According to r2SCAN+rVV10, C₁₆H₁₅NO₄S in #2 has an average volume per atom of 9.4 Å^3/atom.

At the r2SCAN level, TaMoC in #12 shows an Im ε_inter at ħω = 3 eV of 20 and an Im ε_inter at ħω = 5 eV of 14.

At the r2SCAN level, Au₂O₂(SO₄) in #7 shows a hole eff. mass (b direction) of 4.8 m_0, a hole effective mass at 8° from [101̄] of 7.4 m_0 and a hole effective mass at 13° from [101] of 16 m_0.

According to r2SCAN, Sr₂CoRu₃Si₄ in #115 has a real part of the dielectric function at 633 nm of 3.9 and an ε_2 at 633 nm of 12.

According to r2SCAN shifted to the HSE06 gap, NaBiCd₂O₄ in #119 has a calculated E_onset − E_g of 0.05 eV, an absorption threshold for vertical transitions at α = 10 μm⁻¹ of 2.35 eV, a direct absorption coefficient at 589 nm of 4.8 per μm and an ideal solar cell efficiency for a 0.5 μm thick absorber with direct absorption only of 29.8 %.

According to r2SCAN, Ca₃Ni₆SiB₂ in #166 has a real part of the dielectric function at 633 nm of -4.8 and an ε_2 at 633 nm of 12.

At the r2SCAN level, LaMn₂Rh₃ in #191 shows an electron occupation of the 5d subshell per lanthanum atom of 2.2, an occupied La 5d band center relative to the Fermi level of -2.57 eV, an electron occupation of the 4f subshell per lanthanum atom of 0.2, an occupied La 4f band center relative to the Fermi level of -1.86 eV, an electron occupation of the 3d subshell per manganese atom of 5.5 and an occupied Mn 3d band center relative to the Fermi level of -3.09 eV.

According to r2SCAN, ScRu2GaC in Cmcm has an electric field gradient (EFG) V_zz at carbon nuclei of -3.24 ×10²¹ V/m² and an electric field gradient asymmetry η at the carbon nucleus of 0.24.

According to r2SCAN, Sr₂CuGa₃Sn₄ in #115 has a CIELAB lightness L* of 82, a CIE a* of 1, a CIELAB b* of 2 and a CIE 1976 a,b chroma of 2.

At the r2SCAN level, EuCrO₄(OH) in #14 shows a rate of change of the band gap with pressure of 20.8 meV/GPa, a calculated ∂E_g/∂(ln V) of -1.05 eV, a log-log slope of magnetic moment versus volume of 0.07 and a bulk modulus −V(∂P/∂V) of 50.5 GPa.

According to r2SCAN, Ni₂Ga₂Ge in #164 has a volume-normalised absorption cross-section of a small spherical particle in water over 400–700 nm of 15 μm²/μm³ and a volume-normalised absorption cross-section of a small spherical particle in water over 700–1350 nm of 5.1 μm²/μm³.

According to r2SCAN+rVV10, Cu₃NbTe₃S in #160 has an energy offset between the first and second valence bands of 0.17 eV.

According to r2SCAN, Y4CSe3 in I4/mmm has a hyperbolic spectral bandwidth Δ(ħω) of 0.00 eV and a mean imaginary part of the interband dielectric function from 800 to 2500 nm of 6.4.

At the r2SCAN level, Sr2ZnGeSi2 in P63/mmc shows a mean Bader effective charge Q_B of Sr of 1.36 e, a mean Bader effective charge Q_B of Zn of -0.16 e, a mean Bader effective charge Q_B of Ge of -1.18 e and a mean Bader effective charge Q_B of Si of -0.69 e.

According to r2SCAN, vysotskite (palladium sulfide) has a mean Bader effective charge Q_B of Pd of 0.40 e and a mean Bader effective charge Q_B of S of -0.40 e.

According to r2SCAN+rVV10, Rb₂VSe₅ in #5 has an abs(C_Q) for V of 6.28 MHz and a highest nuclear quadrupole resonance frequency of vanadium of 1.34 MHz.

According to r2SCAN, Co₄Si in #2 has a resistivity × MFP, worst axis of 14.7 ×10⁻¹⁶ Ω m² and a current spin polarization of 87 %.

At the r2SCAN+rVV10 level, RbTlBiBr₆ in #149 shows a m_e* of 4.00 m_0.

According to r2SCAN, Y3Mn2C6 in P63/m has a G-modulus of 66.2 GPa, a Young's modulus E of 172 GPa, a Poisson ratio of 0.30, a mass density of 5.26 g/cm3, a bulk modulus −V(∂P/∂V) of 140 GPa and a universal anisotropy index A^U of 0.52.

At the r2SCAN level, CaPt2Ga in R-3m shows a reflectivity at 450 nm of 54 %, a reflectivity at 550 nm of 57 %, a reflectivity at 633 nm of 61 % and a reflectivity at 650 nm of 61 %.

At the r2SCAN+rVV10 level, C₂H₆N₈O₅ in #2 shows an elastic stiffness C45 of -2.3 GPa, an elastic stiffness C46 of -0.2 GPa and an elastic stiffness C56 of 0.1 GPa.

At the r2SCAN level, RhPdZn6 in P4/mmm shows a N(E_F) of 0.35 per eV per atom.

According to r2SCAN+U+rVV10 shifted to the HSE06 gap, vanadium tetrafluoride (VF₄) in #15 has a refractive index extrapolated to infinite wavelength of 1.65, an electronic part of the relative permittivity (ε_el) of 2.71, a 589 nm refractive index of 1.67, an optical anisotropy Δn in the long-wavelength limit of 0.163, a birefringence Δn at 589 nm of 0.175 and a ν_d of 31.

According to r2SCAN, Ca₂CoSn₈ in #123 has a calculated band-gap energy (incl. SOC) of 0.00 eV.

According to r2SCAN+rVV10 shifted to the HSE06 gap, Cs4BeSb2 in R-3m has a refractive index extrapolated to infinite wavelength of 2.28, an electronic part of the relative permittivity (ε_el) of 5.19, a 589 nm refractive index of 2.86, an optical anisotropy Δn in the long-wavelength limit of 0.290, a birefringence Δn at 589 nm of 0.734 and an absorption threshold for vertical transitions at α = 1 μm⁻¹ of 2.11 eV.

According to r2SCAN, Y₅Ru₄Sn in #123 has an average volume per atom of 20.9 Å^3/atom.

According to r2SCAN+rVV10, AgGaGe2Se6 in Cc has an elastic stiffness C46 of 0.1 GPa.

At the r2SCAN level, Zr₃Co₂Cu₃ in #189 shows a log-log slope of magnetic moment versus volume of 4.67 and a bulk modulus −V(∂P/∂V) of 130 GPa.

At the r2SCAN level, TbWC2 in Pnma shows a N(E_F) of 0.28 per eV per atom.

According to r2SCAN+rVV10, CaPbMgCl₆ in #163 has a mean Bader atomic volume of calcium of 13.0 Å3, a mean Bader atomic volume of lead of 24.4 Å3, a mean Bader atomic volume of magnesium of 5.5 Å3 and a mean Bader atomic volume of chlorine of 32.6 Å3.

At the r2SCAN+rVV10 level, Mo₂TeS₃ in #156 shows a mean Bader effective charge Q_B of Mo of 1.15 e, a mean Bader effective charge Q_B of Te of -0.25 e and a mean Bader effective charge Q_B of S of -0.68 e.

At the r2SCAN level, Li₂SrZnF₆ in #146 shows an effective hole mass parallel to the ab plane of 24 m_0 and a m_h* along c of 18 m_0.